Y2Au2In [P4/mbm, #127]
functional: DFT-r2SCAN
resistivity–mean free path product along the worst axis: 27.0 ×10⁻¹⁶ Ω m²

Sc3Mo2Si3 [P63/mcm, #193]
functional: DFT-r2SCAN
resistivity–mean free path product along the worst axis: 40.0 ×10⁻¹⁶ Ω m²

La2MgIr3Sn4 [P-4m2]
functional: DFT-r2SCAN
resistivity–mean free path product along the worst axis: 55.1 ×10⁻¹⁶ Ω m²

PtCu3Au [C2/c, #15]
functional: DFT-r2SCAN
resistivity–mean free path product along the worst axis: 11.5 ×10⁻¹⁶ Ω m²

PrIr3B2 [P6/mmm, #191]
functional: DFT-r2SCAN
resistivity–mean free path product along the worst axis: 22.3 ×10⁻¹⁶ Ω m²

Y2GaP [Cmcm, #63]
functional: DFT-r2SCAN
resistivity–mean free path product along the worst axis: 163 ×10⁻¹⁶ Ω m²

alpha-PdBi2
functional: DFT-r2SCAN
resistivity–mean free path product along the worst axis: 24.0 ×10⁻¹⁶ Ω m²

Ca2Ir2ZnGe3 [Cm, #8]
functional: DFT-r2SCAN
resistivity–mean free path product along the worst axis: 26.5 ×10⁻¹⁶ Ω m²

Ti3Ir2Au3 [P-62m, #189]
functional: DFT-r2SCAN
resistivity–mean free path product along the worst axis: 28.1 ×10⁻¹⁶ Ω m²

TiCuSiP [P4/nmm, #129]
functional: DFT-r2SCAN
resistivity–mean free path product along the worst axis: 40.9 ×10⁻¹⁶ Ω m²

Sc2ZnSb [Amm2, #38]
functional: DFT-r2SCAN
resistivity–mean free path product along the worst axis: 28.2 ×10⁻¹⁶ Ω m²

Nb6RhPt5 [Immm, #71]
functional: DFT-r2SCAN
resistivity–mean free path product along the worst axis: 9.81 ×10⁻¹⁶ Ω m²

Sr2NiAsN [P4/mmm, #123]
functional: DFT-r2SCAN
resistivity–mean free path product along the worst axis: 205 ×10⁻¹⁶ Ω m²

ScCu2AgGa2 [P-3m1, #164]
functional: DFT-r2SCAN
resistivity–mean free path product along the worst axis: 11.4 ×10⁻¹⁶ Ω m²

BaSr8Ca3 [P-31m]
functional: DFT-r2SCAN
resistivity–mean free path product along the worst axis: 56.0 ×10⁻¹⁶ Ω m²
transport spin polarisation: 35 %

La5Ru2Ag [I4/mcm, #140]
functional: DFT-r2SCAN
resistivity–mean free path product along the worst axis: 25.9 ×10⁻¹⁶ Ω m²